DFT results

Task: estimate the DD-r²SCANH result for silicon(IV) oxide (R-3m).
Answer: DD-r2SCANH minimum direct gap minus fundamental gap 0.00 eV

Q: What does r²SCAN+rVV10 give for tetraboron carbide (Cm)?
A: The mean atomic volume is 7.2 Å³ per atom.

Task: estimate the r²SCAN+rVV10 result for Fm-3m Mg2Si(110) on Cmce BaSiN2(010).
Answer: ideal work of separation (W_sep) 0.638 J m-2, smallest cross-interface atomic separation 2.15 Å and interface dipole barrier 3.22 eV

Q: What does r²SCAN+rVV10 with HSE06 band edges give for Fm-3m LiBr(110) on Ia-3 Y2O3(110)?
A: The valence band offset (LiBr relative to Y2O3) is 1.56 eV and the conduction band offset (LiBr relative to Y2O3) is 2.01 eV.